Computed values

Within transition-state theory on r2SCAN+rVV10, tricarbonyl(trimethylenemethane)ruthenium adsorbed on a full inhibitor layer of (dimethylamino)dimethyl(3,3,3-trifluoropropyl)silane (bound by SiMe2(C2H4CF3)(NMe2) + H* → SiC5H10F3* + C2H7N; 2.1 per nm²) on OH-terminated amorphous SiO<sub>2</sub> (4.1 OH nm⁻²) (1.45 nm² cell) (remark: not checked against measurements; one patch of a glass that a learned potential made; the slab has a lower form; with estimated vibrations) is found to have an Arrhenius parameter E<sub>a</sub> of molecular desorption at 250 °C of 0.53 eV, a log10(ν<sub>des</sub> / s⁻¹) for desorption of the intact molecule at 250 °C of 17.6, a log10 of the rate coefficient for molecular desorption in s⁻¹ at 150 °C of 11.2 and a log10 of the rate coefficient for molecular desorption in s⁻¹ at 250 °C of 12.4. HfCl4 adsorbed on a full inhibitor layer of butanethiol (bound by BuSH + NH2* → C4H9S* + NH3; 3.4 per nm²), less one molecule per cell, on silicon (100)-(2×1) surface in which every dimer carries one NH<sub>2</sub> group and one hydrogen atom (NH<sub>2</sub> always on the same side of the row) (1.18 nm² cell) was studied in transition-state theory on r2SCAN+rVV10 (remark: not checked against measurements; with estimated vibrations), where its Arrhenius parameter E<sub>a</sub> of molecular desorption at 250 °C equals 1.40 eV, its log10(ν<sub>des</sub> / s⁻¹) for desorption of the intact molecule at 250 °C equals 18.2, its log10 of the rate coefficient for molecular desorption in s⁻¹ at 150 °C equals 1.5, its log10 of the rate coefficient for molecular desorption in s⁻¹ at 250 °C equals 4.7 and its log10 of the rate coefficient for molecular desorption in s⁻¹ at 350 °C equals 6.9. Within transition-state theory on rev-vdW-DF2//r2SCAN+rVV10, MoCl5 adsorbed on a full inhibitor layer of octylphosphonic acid (bound by OctPO3H2 → OctPO3H2*; 4.5 per nm²), less one molecule per cell, on amorphous Al2O3 with 7.2 OH per nm² (1.11 nm² cell) (remark: not checked against measurements; one patch of a glass that a learned potential made; the reference layer relaxed to a lower form; the slab has a lower form; with estimated vibrations) is found to have an Arrhenius parameter E<sub>a</sub> of molecular desorption at 400 °C of 0.77 eV, a log10 of the rate coefficient for molecular desorption in s⁻¹ at 250 °C of 9.1, a log10 of the rate coefficient for molecular desorption in s⁻¹ at 400 °C of 10.8 and a log10 of the rate coefficient for molecular desorption in s⁻¹ at 550 °C of 11.8. Tricarbonyl(trimethylenemethane)ruthenium adsorbed on a full inhibitor layer of butanethiol (bound by BuSH + F* → C4H9S* + HF; 4.2 per nm²), less one molecule per cell, on a-HfO<sub>2</sub> (F coverage: 6.7 nm⁻²) (1.19 nm² cell) was studied in transition-state theory on optB88-vdW//r2SCAN+rVV10 (remark: not checked against measurements; one patch of a glass that a learned potential made; the slab has a lower form; with estimated vibrations), where its Arrhenius parameter E<sub>a</sub> of molecular desorption at 250 °C equals 0.83 eV, its log10 of the rate coefficient for molecular desorption in s⁻¹ at 150 °C equals 7.6, its log10 of the rate coefficient for molecular desorption in s⁻¹ at 250 °C equals 9.5 and its log10 of the rate coefficient for molecular desorption in s⁻¹ at 350 °C equals 10.8. MoCl5 adsorbed on a full inhibitor layer of butanal (bound by butanal + H* → C4H9O*; 3.0 per nm²), less one molecule per cell, on m-ZrO<sub>2</sub>(-111) hydroxylated with 4.5 bridging OH nm⁻² (1.33 nm² cell) was studied in transition-state theory on HSE06-D3(BJ)//r2SCAN+rVV10 (remark: not checked against measurements; with estimated vibrations), where its Arrhenius parameter E<sub>a</sub> of molecular desorption at 400 °C equals 1.73 eV, its log10 of the rate coefficient for molecular desorption in s⁻¹ at 250 °C equals 1.1, its log10 of the rate coefficient for molecular desorption in s⁻¹ at 400 °C equals 4.8 and its log10 of the rate coefficient for molecular desorption in s⁻¹ at 550 °C equals 7.1. Bis(cyclopentadienyl)ruthenium adsorbed on amorphous Si<sub>3</sub>N<sub>4</sub> functionalized with fluorine at 4.3 atoms/nm² and NH at 4.3 groups/nm² (1.16 nm² cell) was studied in transition-state theory on r2SCAN+rVV10 (remark: not checked against measurements; one patch of a glass that a learned potential made; the slab has a lower form), where its Arrhenius parameter E<sub>a</sub> of molecular desorption at 250 °C equals 0.56 eV, its log10(ν<sub>des</sub> / s⁻¹) for desorption of the intact molecule at 250 °C equals 16.4, its log10 of the rate coefficient for molecular desorption in s⁻¹ at 150 °C equals 9.7, its log10 of the rate coefficient for molecular desorption in s⁻¹ at 250 °C equals 11.0, its log10 of the rate coefficient for molecular desorption in s⁻¹ at 350 °C equals 11.9 and its log10 of the rate coefficient for molecular desorption in s⁻¹ at 450 °C equals 12.5. H2 adsorbed on a full inhibitor layer of CF3COOH (bound by CF3COOH → C2O2F3* + ½ H2; 6.3 per nm²) on clean Ru(0001) surface (1.57 nm² cell) was studied in transition-state theory on r2SCAN+rVV10 (remark: this method missed its lab check on layers' densities and losses), where its Arrhenius parameter E<sub>a</sub> of molecular desorption at 250 °C equals 0.54 eV, its log10(ν<sub>des</sub> / s⁻¹) for desorption of the intact molecule at 250 °C equals 15.3, its log10 of the rate coefficient for molecular desorption in s⁻¹ at 150 °C equals 8.9, its log10 of the rate coefficient for molecular desorption in s⁻¹ at 250 °C equals 10.1, its log10 of the rate coefficient for molecular desorption in s⁻¹ at 350 °C equals 11.0 and its log10 of the rate coefficient for molecular desorption in s⁻¹ at 450 °C equals 11.5. Bis(ethylcyclopentadienyl)ruthenium adsorbed on a full inhibitor layer of 1,2-ethanedithiol (bound by ethanedithiol → C2H5S2* + ½ H2; 6.1 per nm²) on clean Cu(111) surface (1.48 nm² cell) was studied in transition-state theory on r2SCAN+rVV10 (remark: not checked against measurements; with estimated vibrations), where its Arrhenius parameter E<sub>a</sub> of molecular desorption at 250 °C equals 0.63 eV, its log10(ν<sub>des</sub> / s⁻¹) for desorption of the intact molecule at 250 °C equals 18.2, its log10 of the rate coefficient for molecular desorption in s⁻¹ at 150 °C equals 10.7 and its log10 of the rate coefficient for molecular desorption in s⁻¹ at 250 °C equals 12.2.